Simulation summary

| Crystal | Space group | Functional | Enthalpy of formation [eV atom⁻¹] |
|---|---|---|---|
| CaAu3P2 | P63/mmc, hexagonal | PBEsol | -0.45 |
| MgHf2S4 | P2/m, monoclinic | r2SCAN | -1.67 |